Calculated properties

compound	symmetry	method	result
tetragonal AsSbU	P4/nmm, #129	PBE	maximum local magnetic moment 1.78 Bohr magnetons; saturation magnetisation μ_0M_s 0.00 T; Fermi-level spin polarization magnitude 0.0 %; magnetic energy difference ΔE = E_other − EFM (lowest-energy other order) -5 meV per magnetic atom
tetragonal ordered K0.2Na0.8	I4/mmm, #139	PBE	net magnetization 0.00 Bohr magnetons per atom
cubic BiCaNa	F-43m, #216	r²SCAN, of the electrons alone, at long wavelengths	refractive index n 2.628; Δn 0.000
monoclinic Ca2IrO6Pb	P21, #4	r²SCAN	net magnetization 0.00 Bohr magnetons per atom
tetragonal LiMnP	P42/mmc, #131	r²SCAN+rVV10	enthalpy of formation -0.69 eV per atom
monoclinic BrCl7Ru	C2, #5	r²SCAN+rVV10	maximum local magnetic moment 1.18 Bohr magnetons; saturation magnetisation μ_0M_s 0.00 T; magnetic energy difference ΔE = E_other − EFM (lowest-energy other order) -1 meV per magnetic atom
rhombohedral lutetium oxide fluoride (LuOF)	R-3m, #166	HSE06+D3	net magnetization 0.00 Bohr magnetons per atom
K2CuFeF6	I4/mmm	r²SCAN	enthalpy of formation -2.56 eV per atom
double perovskite CoMn2O6Re	-	r²SCAN+U	mass per unit volume 7.03 g/cc; decomposition energy ΔEd (compound minus competing phases) 35 meV/atom
tetragonal CsPt4Si4	I4/m, #87	r²SCAN	enthalpy of formation -0.59 eV per atom
monoclinic barium monoferrite (BaFe2O4)	Pc, #7	r²SCAN+U	calculated minimum direct energy gap 3.52 eV
monoclinic BKO4Pt	P21/m, #11	r²SCAN	calculated E_gap 0.49 eV